{"formula": "Sr/Sn co-substituted wurtzite GaN with cation-site fractions of 8.33% Sr and 8.33% Sn", "case": "fully relaxed, single Ga₄₀Sr₄Sn₄N₄₈ SQS, single domain", "xc": "r²SCAN+rVV10", "clamped-ion piezoelectric coefficient e33 [C m⁻²]": -0.80, "internal-strain contribution to the piezoelectric constant e33 [C m⁻²]": 1.58, "clamped-ion elastic constant C33 [GPa]": 400}
{"formula": "polar orthorhombic (Pca21) Hf0.5Zr0.5O2 with Ta on 12.5% of the cation sites and N on 6.25% of the anion sites", "case": "stress-free, one quasi-random Hf14Zr14Ta4O60N4 cell, single domain, axis 1 the long one and 3 along the polarization as counted from fluorite", "xc": "r²SCAN+rVV10", "clamped-ion piezoelectric coefficient e33 [C m⁻²]": 0.64, "internal-strain contribution to the piezoelectric constant e33 [C m⁻²]": -1.95, "clamped-ion elastic constant C33 [GPa]": 454}
{"formula": "wurtzite ZnO with gallium substituted on 12.5% of cation sites and a compensating cation-vacancy concentration of 6.25% of cation sites", "case": "fully relaxed, single Zn₃₉Ga₆O₄₈ SQS, single domain", "xc": "r²SCAN+rVV10", "clamped-ion piezoelectric coefficient e33 [C m⁻²]": -0.59, "internal-strain contribution to the piezoelectric constant e33 [C m⁻²]": 1.98, "clamped-ion elastic constant C33 [GPa]": 306}
{"formula": "Hf₀.₅Zr₀.₅O₂ (polar orthorhombic, No. 29) doped with Ba and Nb on 6.25% and 12.5% of the cation sites respectively", "case": "at zero stress, single quasirandom Hf₁₃Zr₁₃Nb₄Ba₂O₆₄ supercell without domain walls, tensor axes: 1 long axis, 3 along P (P = 0 in fluorite)", "xc": "r²SCAN+rVV10", "clamped-ion piezoelectric coefficient e33 [C m⁻²]": 0.63, "internal-strain contribution to the piezoelectric constant e33 [C m⁻²]": -2.11, "clamped-ion elastic constant C33 [GPa]": 412}
{"formula": "Ca-substituted wurtzite ZnO (25% cation-site substitution)", "case": "(0001) monodomain film, in-plane biaxial strain -2%, a single quasi-random Zn₃₆Ca₁₂O₄₈ configuration", "xc": "r²SCAN+rVV10", "clamped-ion piezoelectric coefficient e33 [C m⁻²]": -0.61, "internal-strain contribution to the piezoelectric constant e33 [C m⁻²]": 2.07, "clamped-ion elastic constant C33 [GPa]": 273}
{"formula": "wurtzite ZnO with In on 8.33% of the cation sites and compensating vacancies on 4.17% of the cation sites", "case": "stress-free, one quasi-random Zn42In4O48 cell, single domain", "xc": "r²SCAN+rVV10", "clamped-ion piezoelectric coefficient e33 [C m⁻²]": -0.58, "internal-strain contribution to the piezoelectric constant e33 [C m⁻²]": 2.49, "clamped-ion elastic constant C33 [GPa]": 289}
{"formula": "polar o-Hf₀.₅Zr₀.₅O₂ with 12.5% of the cations replaced by Tm and 3.12% of the O sites left vacant as compensation", "case": "at zero stress, single quasirandom Hf₁₄Zr₁₄Tm₄O₆₂ supercell without domain walls, tensor axes: 1 long axis, 3 along P (P = 0 in fluorite)", "xc": "r²SCAN+rVV10", "remark": "functionals disagree widely", "clamped-ion piezoelectric coefficient e33 [C m⁻²]": 0.50, "internal-strain contribution to the piezoelectric constant e33 [C m⁻²]": -1.19}
{"formula": "ZrO₂ (polar orthorhombic, No. 29) doped with Ca and W on 3.12% and 3.12% of the cation sites respectively", "case": "at zero stress, single quasirandom Zr₃₀CaWO₆₄ supercell without domain walls, tensor axes: 1 long axis, 3 along P (P = 0 in fluorite)", "xc": "r²SCAN+rVV10", "clamped-ion piezoelectric coefficient e33 [C m⁻²]": 0.65, "internal-strain contribution to the piezoelectric constant e33 [C m⁻²]": -2.41, "clamped-ion elastic constant C33 [GPa]": 422}